r²SCAN predicts that SrCaAuZn (No. 38) has a bulk modulus of 36 GPa.